According to mBJ, CdPO3 [R3, rhombohedral] (under uniaxial strain of +2.4% in the [0001] direction) has an average electron effective mass of 0.96 m_0.
According to PET-OMat-S (machine-learned potential), NbWAs2P2 [Cm, monoclinic] has a lowest zone-centre optic mode frequency (negative when imaginary) of 136.0 cm-1.
According to B3LYP, Au4NF [P-43m] has a calculated bandgap of 1.1 eV.
At the PET-MAD-S 1.6 (machine-learned potential) level, V5CN4 [R-3m] (at 9 GPa) shows a V/N of 8 Å³ per atom.
At the PBEsol level, an atomically thin sheet of NbSnS4 shows a D(E) averaged from about 0.2 eV below to about 0.2 eV above EF of 0.417 states/eV per atom.
According to PBE, BaSrRu2O6 [Amm2, orthorhombic] ((100)-plane biaxial strain: +0.75%) has a V/N of 13 Å³ per atom.
At the LDA level, Y2OSe2 [Pnma, orthorhombic] shows a directionally averaged hole effective mass (harmonic mean) of 0.638 m_0.
According to HSE06@PBE, Ga5AlAs6 [Cm, monoclinic] ((001)-plane biaxial strain: -1%) has a calculated bandgap of 1.4 eV.
At the r2SCAN level, TiMo [R-3m] shows a V/N of 16 Å³ per atom.
At the RPBE level, Fe2CoPt [R3m, rhombohedral] shows a magnetic moment of 1.9 μB per atom.
At the r2SCAN level, Ru2RhPt [P3m1, trigonal] shows a D(E) averaged from about 0.2 eV below to about 0.2 eV above EF of 1.170 states/eV per atom.
At the PBEsol level, Ni6GaAl [P4/mmm, tetragonal] ((001)-plane biaxial strain: -3%) shows a V/N of 11 Å³ per atom.
According to SevenNet-0 (machine-learned potential), MnFePd3Ni3 [P-4m2, tetragonal] (under uniaxial strain of +0.5% in the [110] direction) has a V/N of 13 Å³ per atom.
According to PBE, rock-salt yttrium arsenide has an incompressibility of 77 GPa.
At the PET-MAD-S 1.6 (machine-learned potential) level, ScYN2 [P3m1] (remark: without LO-TO splitting) shows a highest-frequency Γ mode without LO–TO splitting of 611 cm-1.
At the PET-MAD-S 1.6 (machine-learned potential) level, GaCu2 [I4/mmm, tetragonal] shows an enthalpy of formation of -0.1 eV per atom.
According to PBE, Ti5CoSb3 [P6_3/mcm, hexagonal] has a largest single-site spin moment (m_max) of 0.000 μ_B.
At the PET-OMat-S (machine-learned potential) level, an atomically thin sheet of InGaS2 (remark: without LO-TO splitting) shows a highest-frequency Γ mode without LO–TO splitting of 306 cm-1.
At the PET-OMat-S (machine-learned potential) level, SnGeInSb3Te8 [Pm] shows a lowest zone-centre optic mode frequency (negative when imaginary) of 20.24 cm-1.
At the HSE06@PBE level, Ge2STe [Cm] (at 2 GPa) shows a calculated Eg (direct) of 0.747 eV.
At the SevenNet-l3i5+D3(BJ) (machine-learned potential) level, Pb3Zr2TiO9 [Amm2] (-1.5% biaxial strain in the (001) plane, other dimensions held) shows an energy relative to the unstrained structure of 6.699 meV atom⁻¹ and an average in-plane stress (tensile positive) of -5.242 GPa.
According to LDA, In2Al3N5 [R-3m, rhombohedral] (+2.4% (0001) biaxial strain, out-of-plane dimension fixed) has a directionally averaged hole effective mass (harmonic mean) of 0.775 m_0.
According to PET-OMat-S (machine-learned potential), InAlAsP [Pmm2] has a lowest zone-centre optic mode frequency (negative when imaginary) of 79.15 cm-1.
At the PBE level, NbSiC2 [P-4m2] shows an incompressibility of 187 GPa.
According to PBEsol+D3(BJ), GeSn7 [P-43m, cubic] (under uniaxial strain of +1.6% in the [110] direction) has a D(E) averaged from about 0.2 eV below to about 0.2 eV above EF of 0.081 states/eV per atom.
At the SevenNet-0 (machine-learned potential) level, Hf2TiN2O [I4/mmm, tetragonal] shows an enthalpy of formation of -2.0 eV per atom.
According to HSE06@PBE, 3R-MoS2 [R3m] has a calculated Eg (direct) of 2.227 eV.
At the PBEsol level, HfTiCu2Ge2 [I4mm, tetragonal] shows a D(E) averaged from about 0.4 eV below to about 0.4 eV above EF of 0.373 states/eV per atom.
At the r2SCAN level, IrPtGe2 [Pmc21] (-2.4% biaxial strain in the (010) plane) shows a D(E) averaged from about 0.2 eV below to about 0.2 eV above EF of 0.146 states/eV per atom.
At the PBE level, Li2CaSi2O6 [R-3, rhombohedral] shows a directionally averaged hole effective mass (harmonic mean) of 3.768 m_0.
According to PBEsol, MgZn2S2Se [P3m1] has an average electron effective mass of 0.16 m_0.
According to LDA, SnZnSeTe [Pm, monoclinic] has a V/N of 27 Å³ per atom.